Computed values

At the transition-state theory on r²SCAN+rVV10 level, pyridine adsorbed on β-Si3N4(0001) with 6.0 OH and 6.0 NH per nm² (1.50 nm² cell) (remark: not checked against measurements; the slab has a lower form) shows an Arrhenius E_des for intact molecular desorption at 250 °C of 0.70 eV, a log10(ν_des / s⁻¹) for desorption of the intact molecule at 250 °C of 16.4, a log10 of the first-order rate constant for molecular desorption in s⁻¹ at 150 °C of 8.0, a log10 of the first-order rate constant for molecular desorption in s⁻¹ at 250 °C of 9.6, a log10 of the first-order rate constant for molecular desorption in s⁻¹ at 350 °C of 10.7 and a log10 of the first-order rate constant for molecular desorption in s⁻¹ at 450 °C of 11.4.
According to transition-state theory on r²SCAN+rVV10, HfI4 adsorbed on a full inhibitor layer of acetylacetone (enol) (bound by Hacac → C5H7O2* + ½ H2; 2.5 per nm²), less one molecule per cell, on bare Ru(0001) (1.57 nm² cell) (remark: not checked against measurements; with estimated vibrations) has an Arrhenius E_des for intact molecular desorption at 250 °C of 1.98 eV, a log10(ν_des / s⁻¹) for desorption of the intact molecule at 250 °C of 18.5, a log10 of the first-order rate constant for molecular desorption in s⁻¹ at 150 °C of -5.1, a log10 of the first-order rate constant for molecular desorption in s⁻¹ at 250 °C of -0.5 and a log10 of the first-order rate constant for molecular desorption in s⁻¹ at 350 °C of 2.5.
According to transition-state theory on HSE06-D3(BJ)//r²SCAN+rVV10, (tert-butyl)phosphine adsorbed on non-crystalline HfO2 with 6.7 surface OH groups per square nanometer (1.19 nm² cell) (remark: not checked against measurements; one patch of a glass that a learned potential made) has an Arrhenius E_des for intact molecular desorption at 250 °C of 1.11 eV, a log10 of the first-order rate constant for molecular desorption in s⁻¹ at 150 °C of 3.8, a log10 of the first-order rate constant for molecular desorption in s⁻¹ at 250 °C of 6.3, a log10 of the first-order rate constant for molecular desorption in s⁻¹ at 350 °C of 8.0 and a log10 of the first-order rate constant for molecular desorption in s⁻¹ at 450 °C of 9.2.
At the transition-state theory on HSE06-D3(BJ)//r²SCAN+rVV10 level, bis(ethylbenzene)molybdenum adsorbed on a full inhibitor layer of acetylacetone (enol) (bound by Hacac + OH* → C5H7O2* + H2O; 3.6 per nm²), less one molecule per cell, on amorphous Al2O3 with 7.2 OH per nm² (1.11 nm² cell) (remark: not checked against measurements; crowded by its periodic images; one patch of a glass that a learned potential made; the slab has a lower form; with estimated vibrations) shows an Arrhenius E_des for intact molecular desorption at 250 °C of 0.69 eV, a log10 of the first-order rate constant for molecular desorption in s⁻¹ at 150 °C of 10.2, a log10 of the first-order rate constant for molecular desorption in s⁻¹ at 250 °C of 11.8 and a log10 of the first-order rate constant for molecular desorption in s⁻¹ at 350 °C of 12.8.